Simulation summary

With DFT (r2SCAN), we obtain for Ga6Al in P4/mmm a formation energy from the elements of 0.12 eV atom⁻¹.
Calculations on Nb12GaSn3 in Pmmm with DFT (r2SCAN) yield a formation energy from the elements of -0.22 eV atom⁻¹.